Computed values

Crystal; Symmetry; Theory; E_mix (ref. Hg₃Zn₃Se₄Te₂ and Hg₃Zn₃S₄Te₂, both Cm) [meV per atom]
monoclinic Zn₃Hg₃SeS₃Te₂; Cm; PBEsol; -0.062